DFT results

Formula	Symmetry	System	Functional	Surface energy σ [J/m^2]
monoclinic Ta₄W₄Mo₃	C2/m	(110)-oriented surface, 8.9 Å thick	r²SCAN	3.34